First-principles data

1. Al3Hf (I4/mmm), free-standing 1.88 nm thick (112) film, D022 structure, 8 atomic layers: r²SCAN relaxed interlayer spacing d_1,2 (layers numbered from the top) 2.325 Å, relaxed interlayer spacing d_2,3 (layers numbered from the top) 2.352 Å, relaxed interlayer spacing d_3,4 (layers numbered from the top) 2.349 Å
2. shorted FeCAP made of (001)-oriented Pca21 Hf0.5Zr0.5O2 and Cu(110) electrodes, 8 cation layers, ordered cation arrangement, fcc copper pseudomorphic to the film, single ferroelectric domain, abrupt junctions, P relative to centrosymmetric cubic fluorite: RPBE on r²SCAN+rVV10 geometries (remark: not checked against measurements) out-of-plane electric field E_z inside the film (negative if antiparallel to P) 2.6 MV/cm
3. unmodified nickel (111), ordered monolayer of the amine C4H11N (R-NH2 → RNH2*, R = butyl), 5.5 molecules per square nanometre, with 2 in the computational cell: r²SCAN+rVV10 on rev-vdW-DF2 geometries (remark: this kind of calculation missed its lab check; such changes were mostly too negative) work function shift ΔΦ on coating -3.24 eV
4. β-Ga2O3 (C2/m), Na on Ga's site, on the Ga site with 6 O neighbours at a mean 2.00 Å, net spin 1 μB at charge -1 and 0 μB at charge -2: DD-r²SCAN (remark: such values missed their lab check) vertical emission energy for radiative electron capture at charge state -1 1.89 eV, vertical optical ionization energy, electron to the conduction band, initial charge state -2 4.57 eV
5. indium(III) phosphide (InP), substitutional Ti on the In site, total spin moment of 0 μB in the +1 charge state and 1 μB in the 0 charge state: HSE06 (remark: such energies were too low in their lab check) vertical emission energy for radiative electron capture at charge state +1 0.56 eV, vertical optical ionization energy, electron to the conduction band, initial charge state 0 0.96 eV, vertical emission energy for recombination of a valence band hole with the defect in charge state 0 0.39 eV, vertical photoionization energy for hole emission from charge state +1 0.79 eV
6. RuTi (Pm-3m), Sn on Ru's site, rich limits set by the pure elements or spontaneous vacancies, ignoring other compounds: PBEsol on r²SCAN geometries (remark: not checked against measurements) Sn impurity formation energy in the Ru-rich limit, referenced to bulk Sn 1.85 eV, Sn impurity formation energy in the Ti-rich limit, referenced to bulk Sn 0.34 eV
7. GaP (F-43m) at a substitutional S doping level of 7.7×10²⁰ cm⁻³ (P-site dopant fraction x = 3.12%), periodically repeated neutral dopants, lattice constants fixed at the undoped r2SCAN values, no SOC: LAK on r²SCAN geometries (remark: the same calculation in HSE06 missed its lab check; the sampled k-points may miss some valleys) E_F − E_V 2.471 eV, electron effective mass from the plasma frequency 0.452 m₀, plasma energy E_p without background dielectric screening 1.53 eV
8. the reaction cyclo[CH2CH2CH2CH2CH]* → cyclo[CH2CH2CH2CHCH]* + H* on Mo/N-terminated β-Mo2N(001): optB88-vdW//rev-vdW-DF2 (remark: not checked against measurements) ΔE_rxn (species adsorbed separately) -0.29 eV
9. hexagonal lanthanum(III) oxide, defect pair of substitutional Si on the La site and an interstitial H atom, charge +1, spin 1/2, about C1 symmetry, nucleus: La with 7 O at 2.32 to 2.86 Å, 3.79 Å from the atom with the most spin: HSE06 (remark: hardly checked against measurements for such a metal; this charge is never the stable one; probably depends on the cell's size; the orbital term is left out, and may be large; the isotropic part lacks core polarization) isotropic HFCC for lanthanum-139 84.6 MHz, lanthanum-139 axial hyperfine parameter b (with A∥ = a + 2b) 4.59 MHz
10. single interstitial B atom in a-WSi2, initial guess: largest voids, structure relaxed, mean across sites: r²SCAN (remark: this method missed its lab check; a learned potential made the glass; other atoms move most in some hops; single hops understate the barrier to diffusion) E_m of the easiest single hop 0.92 eV, E_sol at the TS of the minimum-barrier hop (vs. bulk B) 1.43 eV
11. Pca2₁ ZrO2 with 3.12% Be on cation sites, compensated by vacancies on 1.56% of O sites, (111) film, in-plane biaxial strain 0%, a single quasi-random Zr31BeO63 configuration, best (lowest) unconstrained path found for reversing P in 32 f.u.: LDA (remark: not checked against measurements) barrier height for polarization switching 16.1 meV per formula unit
12. amorphous Ga-Zn-O with Ga:Zn = 5:1, O atom (neighbours Ga at 1.84 Å (which has 4 O), Ga at 1.90 Å (5 O), Ga at 2.05 Å (5 O)), melt-quench model no. 8, without defects, 1 eV smearing, energy calibration from the experimental ZnO peak position: LAK with a full core hole on r²SCAN geometries (remark: such values missed their lab check; a learned potential made the glass) photon energy at which the O K-edge absorption cross section first reaches 0.25 Mb 532.46 eV, spectral centroid E_c of the oxygen K-edge absorption in the range 528 to 548 eV 538.78 eV, 1st peak energy in O K-XANES (of 3 peaks) 534.9 eV, position of the 2nd of 3 oxygen K-edge absorption peaks 540.3 eV, position of the 3rd of 3 oxygen K-edge X-ray absorption peaks 546.0 eV
13. Pt substituting for Ru in amorphous Ru80P20, average over sites: PBEsol on r²SCAN geometries (remark: not checked against measurements; a learned potential made the glass) substitution energy with bulk Pt and bulk Ru as reference states -0.17 eV
14. bulk crystalline ZrF4 (C2/c), etch reaction ZrF4(s) + 2 N2H4(g) → ZrF4(N2H4)2(g): RPBE//r²SCAN+rVV10 (remark: only r2SCAN+rVV10 has a lab check's verdict) overall energy of reaction per atom etched -0.85 eV
15. gallium(III) arsenide (GaAs) (F-43m, No. 216), ordered alloy formed by replacing 1 out of every 8 As atoms with Si, neutral Ga8As7Si supercell, space group F-43m, (111)[11-2] shear, all other stress components relaxed: r²SCAN (remark: on a k-mesh that may miss the band edges) calculated bandgap E_g under 38.5% shear deformation (lowest empty minus highest filled level, zero when the guest atom adds free electrons or holes) 0.00 eV, calculated bandgap E_g under 42% shear deformation (lowest empty minus highest filled level, zero when the guest atom adds free electrons or holes) 0.00 eV
16. a-In2O3, reaction In-O + NH3 → In-NH2 + H-O of one molecule with one In-O bond, for a single typical 2.24 Å bond, target In 6-fold coordinated by O, leaving O 4-fold by In at 99°, 100° and 103° to the bond: r²SCAN+rVV10 (remark: not checked against measurements; a learned potential made the glass; other bonds change too; the search is unsure in glasses with a metal; includes a lasting rearrangement of the glass) pre-reactive complex energy relative to the separated reactants (free molecule and empty glass) 1.90 eV